{"compound": "Ge1 Si14 Sn1", "space_group": "P1", "system": "neutral Si vacancy (site 11 of 14), 48-atom cell, from the pure elements", "method": "DFT (PBEsol)", "remark": "doubtful", "formation energy [eV]": 3.2}
{"compound": "Al5 Zn1", "space_group": "P2/m", "method": "DFT (PBEsol)", "density of states within about 0.4 eV of the Fermi level [states/eV per atom]": 0.365}
{"compound": "Ge3 S1 Se1 Te1 (010) surface", "space_group": "Cm", "system": "5.9 Å film", "method": "hybrid DFT (HSE06)", "electron affinity [eV]": 4.1}
{"compound": "Al4 Ga3 P7", "space_group": "R3", "system": "neutral Al self-interstitial, 28-atom cell", "method": "DFT (PBEsol)", "theoretical widest gap near the Fermi level [eV]": 0.809, "theoretical gap between filled and empty levels [eV]": 0.000}
{"compound": "gamma-BeCu (110) surface", "system": "3.8 Å film", "method": "r²SCAN+D4", "remark": "doubtful: it includes the strain energy of another functional's geometry", "surface energy [J/m²]": 2.1}
{"compound": "C1 Nb1 Se2 Ta1", "space_group": "P3m1", "system": "ultrathin sheet, 1 layer", "method": "r²SCAN+D3(BJ)", "remark": "doubtful: the differences between the cells may be largely numerical noise or rounding", "work function [eV]": 5.2}
{"compound": "SrAu2Ag2", "space_group": "I4/mmm", "system": "In substituting for Ag, 1 in 10", "method": "rev-vdW-DF2", "remark": "doubtful: it includes the strain energy of another functional's geometry", "substitution energy [eV]": -0.4}
{"compound": "Au1 Nb8 (110) surface", "space_group": "I4/mmm", "system": "13.7 Å film", "method": "DFT (r2SCAN)", "density of states within about 0.2 eV of the Fermi level [states/eV per atom]": 1.092}
{"compound": "RuCu2Al3", "space_group": "P4/mmm", "method": "DFT (r2SCAN)", "theoretical band gap [eV]": 0.0}
{"compound": "Cu2 In2 Pd1 Pt1 Zr2", "space_group": "P-4m2", "system": "neutral antisite Zr on the Pt sublattice, 32-atom cell, from the pure elements", "method": "BLYP", "remark": "doubtful: it includes the strain energy of another functional's geometry", "formation energy [eV]": 3.6}
{"compound": "cubic STO", "system": "Y at the Ti position, 1 in 8", "method": "r²SCAN+rVV10", "substitution energy [eV]": 3.7}
{"compound": "Nb1 Ti1 (110) surface", "space_group": "I4/mmm", "system": "8.2 Å film", "method": "hybrid DFT (HSE06)", "density of states within about 0.2 eV of the Fermi level [states/eV per atom]": 0.917}
{"compound": "Co1 F6 Li2 Na1", "space_group": "R3", "method": "PBEsol0", "theoretical gap between filled and empty levels [eV]": 4.620, "largest spin moment on one atom [μB]": 3.303}
{"compound": "Pb4SnSTe4", "space_group": "Cm", "system": "(010) surface, 6.9 Å film", "method": "HSE03", "theoretical smallest direct gap [eV]": 0.524}
{"compound": "B2 Ir2 Y1 (010) surface", "space_group": "Fddd", "system": "9.2 Å film", "method": "hybrid DFT (HSE06)", "remark": "doubtful: it includes the strain energy of another functional's geometry", "surface energy [J/m²]": 2.0}
{"compound": "calcium diselenite (001) surface", "space_group": "C2/c", "system": "5.4 Å film", "method": "hybrid DFT (HSE06)", "theoretical smallest direct gap [eV]": 5.267}